Simulation summary

When HfAgAu (space group P4/mmm, no. 123) is calculated with r2SCAN, the Ag–Au nearest-neighbor distance is 2.88 Å, the Hf–Ag nearest-neighbor distance is 2.91 Å and the Hf–Au nearest-neighbor distance is 2.91 Å.

We ran r2SCAN+U on DyCoO3 (space group Pnma) (remark: 4f levels left out) and found that its calculated E_g is 1.91 eV.

We ran r2SCAN+U on Co2Mn3Ti(PO4)6 (space group P1) and found that its P 3p orbital occupancy per atom is 1.0, its DOS-weighted average of E − E_VBM over occupied P 3p states is -5.99 eV, its O 2p orbital occupancy per atom is 5.0 and its DOS-weighted average of E − E_VBM over occupied O 2p states is -3.80 eV.

We ran r2SCAN+rVV10 on C8H10N6O5 (space group P21, no. 4) and found that its C 2p orbital occupancy per atom is 2.6, its DOS-weighted average of E − E_VBM over occupied C 2p states is -5.00 eV, its H 1s orbital occupancy per atom is 0.6, its DOS-weighted average of E − E_VBM over occupied H 1s states is -5.48 eV, its O 2p orbital occupancy per atom is 4.5 and its DOS-weighted average of E − E_VBM over occupied O 2p states is -3.32 eV.

We ran r2SCAN on V4AuZnC2 (space group P-6m2, no. 187) and found that its bulk modulus B_0 is 187 GPa.

When Y6GaP2S3 (space group C2/m, no. 12) is calculated with r2SCAN, the 450 nm reflectance is 27 %, the 550 nm reflectance is 26 %, the 633 nm reflectance is 33 % and the 650 nm reflectance is 35 %.

We ran r2SCAN on NbPd9In2 (space group P4/mmm, no. 123) and found that its average Bader volume of Nb is 12.6 Å3, its average Bader volume of Pd is 16.3 Å3 and its average Bader volume of In is 14.8 Å3.

We ran r2SCAN+rVV10 on C22H26Br2N2O2 (space group P-1, no. 2) and found that its m_e* is 5.30 m_e.

We ran r2SCAN+rVV10 on Rb2Ac2ZrS6 (space group C2/m) and found that its hole effective mass at 2° from the a axis is 2.6 m_e, its m_h* along b is 3.3 m_e and its effective hole mass along a direction tilted 2° from the normal to the a–b plane is 9.2 m_e.

When Cu2B2SeS3 (space group C2, no. 5) is calculated with r2SCAN, the bulk modulus B_0 is 116 GPa.

We ran r2SCAN on MnPd9Pt2 (space group P4/mmm, no. 123) and found that its volume dependence of the magnetic moment, ∂ln m/∂ln V is 1.24 and its inverse volume compressibility is 188 GPa.

We ran r2SCAN+U+rVV10 on RbNaCoBr4 (space group P21/m) and found that its net spin moment is 0.00 μ_B/atom.

When Rb4AsBr (space group C2/c) is calculated with r2SCAN+rVV10, the formation energy is -0.90 eV atom⁻¹.

We ran r2SCAN+rVV10 on TlAuCl3 (space group C2/m) and found that its electron density-of-states effective mass is 4.1 m_e, its N_c at room temperature is 2.1e+20 cm⁻³, its energy offset of the second conduction band from the first is 2.61 eV, its valence-band hole effective mass is 1.2 m_e, its hole DOS effective mass is 1.5 m_e and its effective density of states for holes at room temperature is 4.8e+19 cm⁻³.

When CaPt (space group P63/mmc) is calculated with r2SCAN, the electric field gradient V_zz at Ca is 2.68 ×10²¹ V/m², the η_Q(Ca) is 0.00, the Ca quadrupolar coupling constant C_Q (absolute value) is 2.65 MHz and the highest NQR transition frequency for Ca is 0.567 MHz.

When Hf2MnZn (space group P4/mmm, no. 123) is calculated with r2SCAN, the unscreened intraband plasma energy is 3.66 eV, the minimum principal-axis bare plasma energy ħω_p,min is 3.30 eV, the first (lowest) plasmon energy is 15.77 eV, the solar absorptance of an opaque sample is 50 %, the light transmittance τ_v of a 10 nm layer is 21 % and the spectral extent of optical hyperbolicity is 0.00 eV.